r2SCAN gives tetragonal Al2CuIr2CrZr2 (P-4m2) a lattice constant a of 4.383 Å and a lattice constant c of 6.556 Å.
r2SCAN gives P substituting for C in La2Ru2CGe2 (C2/m) (1 in 4) a lattice constant a of 11.51 Å, a lattice constant b of 4.239 Å, a lattice constant c of 7.290 Å, a mean distance from the doped site to its 2 nearest neighbours of 2.151 Å and a change in volume per atom of 1.961 %.
r2SCAN predicts that Mo4C3Si (Pmm2) has a lattice constant a of 2.973 Å, a lattice constant b of 5.950 Å and a lattice constant c of 5.217 Å.
r2SCAN gives Te substituting for As in BaPdAsO5 (C2/c) (1 in 4) a lattice constant a of 7.672 Å, a lattice constant b of 9.714 Å, a lattice constant c of 7.011 Å, a mean distance from the doped site to its 4 nearest neighbours of 1.828 Å and a change in volume per atom of 2.551 %.
r2SCAN gives substitutional palladium on the iridium site (Pd(Ir)) in cubic GaIrFeHf (F-43m) (1 in 8) a lattice constant a of 6.153 Å, a mean distance from the doped site to its 8 nearest neighbours of 2.671 Å and a change in volume per atom of 0.196 %.
r2SCAN gives Cu substituting for Mg in Mg3Pd2AuGa3 (P-62m) (1 in 9) a lattice constant a of 7.361 Å, a lattice constant c of 3.158 Å, a mean distance from the doped site to its 13 nearest neighbours of 2.869 Å and a change in volume per atom of -1.650 %.
PBEsol gives substitutional cobalt on the manganese site (Co(Mn)) (6-fold site) in tetragonal NiMn5S8 (I-4m2) (1 in 10) a lattice constant a of 6.691 Å, a lattice constant c of 9.460 Å, a mean distance from the doped site to its 6 nearest neighbours of 2.251 Å and a change in volume per atom of -0.696 %.
r2SCAN gives O substituting for N (site 3 of 3) in Ga4N3P (Pm) (1 in 12) a lattice constant a of 5.469 Å, a lattice constant b of 3.374 Å, a lattice constant c of 5.873 Å, a mean distance from the doped site to its 4 nearest neighbours of 2.091 Å and a change in volume per atom of 1.194 %.
r2SCAN gives rhombohedral Ti2CSb (R-3m) a lattice constant a of 3.234 Å, a lattice constant c of 20.13 Å, a density of 6.272 g/cm³, a mean distance to the nearest neighbour of 2.350 Å and a shortest distance between two atoms of 2.147 Å.
r2SCAN gives substitutional silver on the zinc site (Ag(Zn)) (site 1 of 3) in rhombohedral Zn5HgTe6 (R3) (1 in 10) a lattice constant a of 7.556 Å, a lattice constant c of 21.70 Å, a mean distance from the doped site to its 4 nearest neighbours of 2.756 Å and a change in volume per atom of 0.560 %.
r2SCAN gives Cr substituting for Ge in Y5Ge3 (P63/mcm) (1 in 12) a lattice constant a of 8.515 Å, a lattice constant c of 6.441 Å, a mean distance from the doped site to its 11 nearest neighbours of 3.222 Å and a change in volume per atom of 0.743 %.
r2SCAN gives substitutional ruthenium on the osmium site (Ru(Os)) in tetragonal OsK2Br6 (I4/m) (1 in 4) a lattice constant a of 7.253 Å, a lattice constant c of 10.58 Å, a mean distance from the doped site to its 6 nearest neighbours of 2.502 Å and a change in volume per atom of 0.033 %.
r2SCAN gives rhombohedral Al6MnTa6 (R-3m) (remark: not the ground state) a lattice constant a of 5.118 Å and a lattice constant c of 27.36 Å.
PBEsol predicts that monoclinic Cu3Ni4Co (P2/m) has a lattice constant a of 4.297 Å, a lattice constant b of 2.460 Å and a lattice constant c of 8.110 Å.
r2SCAN gives Au substituting for Rh in Mg2RhSn (P63/mmc) (1 in 8) a lattice constant a of 4.551 Å, a lattice constant c of 8.636 Å, a mean distance from the doped site to its 11 nearest neighbours of 2.935 Å and a change in volume per atom of 0.874 %.
PBEsol gives substitutional tantalum on the yttrium site (Ta(Y)) (site 2 of 3) in monoclinic Y2O3 (1 in 18) a lattice constant a of 13.79 Å, a lattice constant b of 3.448 Å, a lattice constant c of 8.546 Å, a mean distance from the doped site to its 7 nearest neighbours of 2.264 Å and a change in volume per atom of -0.986 %.